When barium monoferrite (BaFe2S4) in I4/m is calculated with GW (G0W0@r2SCAN), the calculated band gap is 2.60 eV.
We ran PBEsol+D3(BJ) on CdZn3S3Te in P3m1 and found that its calculated band gap is 0.00 eV.
When SnTiSSe3 in P3m1 is calculated with sX-LDA, the calculated band gap is 0.34 eV.
When LaYCu$_{2}$ in Fm-3m is calculated with r2SCAN+SOC, the calculated band gap is 0.00 eV.
We ran SCAN on FeSi-type OsSi in P213 and found that its calculated band gap is 0.68 eV. As measured, it has a band gap of 0.34 eV (cubic FeSi type, 300 K).
When monoclinic ordered In0.25Ga0.25Al0.5P0.5Sb0.5 in Pm is calculated with HSE, the calculated band gap is 0.83 eV.
We ran DFT-LDA on Sc4Se5S in Pm and found that its calculated band gap is 0.91 eV.
We ran r²SCAN on In3Ga2P4As in Imm2 (-1.5% biaxial strain in the (001) plane) and found that its calculated band gap is 1.02 eV.